Calculated properties

TlMgSbBr6 (space group P312), at 0.5 GPa / hybrid DFT (HSE06) / computed band gap E_g 3.33 eV
AlGa₆PSb₆ (space group Imm2, no. 44), (001)-plane biaxial strain: -3%, cell clamped out of plane / B3LYP+SOC / computed band gap E_g 1.30 eV
PdFeCoNi (space group Pmmm), at 3 GPa / DFT-PBEsol / computed band gap E_g 0.00 eV
V₂NbTaO₆ (space group R3, no. 146), spin-polarized, FM / BLYP / computed band gap E_g 0.00 eV
Pd₄TaW (space group P4/mmm, no. 123) / AM05 / computed band gap E_g 0.00 eV
ordered In₀.₆Ga₀.₄N (space group C2/m, no. 12), keeping the In₃Al₂N₅ lattice / evGW@r²SCAN / computed band gap E_g 1.71 eV
AgCuCo₆ (space group Pmm2, no. 25), P = 5 GPa / hybrid DFT (HSE06) / computed band gap E_g 0.00 eV
Os₂TaMg (space group P4/mmm, no. 123) / hybrid DFT (HSE06) / computed band gap E_g 0.00 eV